First-principles data

* amorphous InGaZnO4 quenched at 3 K/ps, H atom (neighbours In at 1.81 Å (which has 5 O), Zn at 1.81 Å (4 O); nearest O at 2.63 and 2.86 Å) at an O vacancy holding one H (charge 0; as H on metal; the missing O was bonded to 1 In, 1 Ga and 1 Zn; nearest metals Zn at 1.7 Å, In at 2.0 Å, Ga at 2.4 Å, Ga at 3.4 Å and Ga at 3.6 Å): LAK on r2SCAN geometries (remark: a learned potential made the glass; this form is never the stable one in HSE06) net s spin on the atom (in its PAW sphere) 0.002 electrons
* the gas-phase dissociative ionization e⁻ + Ru(OH) → Ru + OH⁺ + 2 e⁻: B2GP-PLYP-D3(BJ)//ωB97X-D3(BJ) (remark: not checked against measurements; an atom's spin-orbit lowering may be too small) thermochemical threshold energy at 0 K 16.19 eV
* (101)-oriented α-cristobalite SiO2 with a single-silanol surface concentration of 4.9 × 10¹⁴ cm⁻², C atom (in C10H25HfN2O; bonded to 2 H, N and C; one of 2 alike) of the adsorbed product of the step O-Hf(NEtMe)3* + tBuOH → O-Hf(NEtMe)2(OtBu)* + HNEtMe (earlier: Hf(NEtMe)4 binds at O-H and loses NEtMe as HNEtMe), adsorbate coverage of 0.61 per nm²: r2SCAN+rVV10 (remark: the product may have lower forms) bond length C-H 1.10 Å, bond length C-N 1.46 Å, bond length C-C 1.53 Å, height above the adsorbate-free surface's top heavy atom 2.2 Å
* clean Si0.75Ge0.25(001)-2×1, band of the Si-Ge stretch of GeH3 bonded to Si (mixed with the motion of the slab's own bonds; one mode per cell) at the reacting site after the step GeH4(g) → GeH3* + H* (at the two atoms of one dimer (bare Si and bare Si)), 2.4 nm² per periodic cell: DFT-PBEsol (remark: the product may have lower forms) harmonic wavenumber 408 cm-1
* diamond cubic Si (Fd-3m), Pt on Si's site next to interstitial O, charge -1, spin 1/2, about Cs symmetry, nucleus: Si with 4 Si at 2.33 to 2.37 Å, 3.99 Å from the atom with the most spin, mean of 2 alike: PBEsol on HSE06 geometries (remark: not a gapped ground state in this method; sensitive to the k-mesh; rough, as it's sensitive to the k-mesh; the isotropic part lacks core polarization) isotropic ²⁹Si hyperfine coupling a -7.21 MHz, axial ²⁹Si hyperfine coupling b (A∥ = a + 2b) -2.04 MHz
* tetragonal Ru2CaAs2 (I4/mmm), geometry optimized at the r²SCAN level: LAK product ρλ of resistivity and mean free path (constant mean free path, along a) 25.0 ×10⁻¹⁶ Ω m², product ρλ of resistivity and mean free path (constant mean free path, along c) 15.5 ×10⁻¹⁶ Ω m², product ρλ of resistivity and mean free path (constant mean free path, from the conductivity's mean over directions) 20.8 ×10⁻¹⁶ Ω m²
* amorphous Si3N4 with 4.3 NH2 and 4.3 NH per nm², carrying the product of N-H* + Mo(NtBu)2(NMe2)2 → N-Mo(NtBu)2(NMe2)* + HNMe2, reaction Mo(NtBu)2(NMe2)* + H2 → MoH(NtBu)(NHtBu)(NMe2)*, at a gas pressure of 10 Pa, in a 2.33 nm² simulation cell: transition-state theory on ωB97M-V//r2SCAN+rVV10 (remark: not checked against measurements; its edge-sharing tetrahedra may be unusually reactive; one patch of a glass that a learned potential made; the slab has a lower form; with estimated vibrations) log10 of the rate constant of the reaction from the adsorbed state in s⁻¹ (250 °C) -2.9
* the gas-phase reaction HfCl3(NEtMe) → HfCl3(NHMe) + C2H4: PBE0-D3(BJ) (remark: not checked against measurements) activation enthalpy at 298 K (one step) 318.0 kJ/mol, activation entropy at 298 K and 1 bar (one step) 1 J/(mol K)